DFT results

We ran LDA on NaInSe2 (R-3m) and found that its theoretical min. direct gap is 1.143 eV.
We ran r2SCAN on La2ScAlO6 (P4/mmm) and found that its volumetric mass density is 6.113 g cm⁻³, its mean nearest-neighbour distance is 2.075 Å, its cell parameter a is 3.950 Å, its lattice parameter c is 7.762 Å and its mean Sc-site bond distance (CN = 6) is 2.006 Å.